Simulation summary

Within r2SCAN+U, CaNiCoO(PO4)2 [Pm] is found to have a spontaneous magnetization of 0.036 T.
VW3P8 [Cm] was studied in r²SCAN, where its spontaneous magnetization equals 0.038 T and its spin polarization P at the Fermi energy equals 12 %.
Within r²SCAN, GdY2As3 [P-3m1] is found to have a spontaneous magnetization of 0.54 T and a spin polarization P at the Fermi energy of 24 %.
NbCoPt6 [C2/m] was studied in r²SCAN, where its spontaneous magnetization equals 0.24 T and its spin polarization P at the Fermi energy equals 9 %.
Within r²SCAN, La10US16 [P-4] is found to have a spontaneous magnetization of 0.057 T and a spin polarization P at the Fermi energy of 21 %.
Within r²SCAN, MnFeGe [Pnma] is found to have a spontaneous magnetization of 1.61 T and a spin polarization P at the Fermi energy of 9 %.
C10H6Br2Cl2CuF2N2 [P2_1/c] was studied in r2SCAN+rVV10, where its spontaneous magnetization equals 0.035 T.
Within r²SCAN, Mn2ScZrS6 [R3] is found to have a spontaneous magnetization of 0.52 T and a spin polarization P at the Fermi energy of 100 %.
Within r2SCAN+U+rVV10, Tl2MoOF5 [I4mm] is found to have a spontaneous magnetization of 0.075 T.
Within r²SCAN, Na3Rh2VSe6 [C2/m] is found to have a spontaneous magnetization of 0.094 T.
FeCo5 [P4/mmm] was studied in r²SCAN, where its spontaneous magnetization equals 2.10 T and its spin polarization P at the Fermi energy equals -59 %.
AcAg2F6 [C2/m] was studied in r²SCAN, where its spontaneous magnetization equals 0.083 T and its spin polarization P at the Fermi energy equals -100 %.
YSc4Si4 [P2_12_12_1] was studied in r²SCAN, where its spontaneous magnetization equals 0.082 T and its spin polarization P at the Fermi energy equals 29 %.
Y6NiAs2 [P-62m] was studied in r²SCAN, where its spontaneous magnetization equals 0.24 T and its spin polarization P at the Fermi energy equals 56 %.
Within r2SCAN+rVV10, Sr2InNpS6 [P2_1/c] is found to have a spontaneous magnetization of 0.095 T.
BaGdZn3GaO7 [P6_3mc] was studied in r²SCAN, where its spontaneous magnetization equals 0.45 T.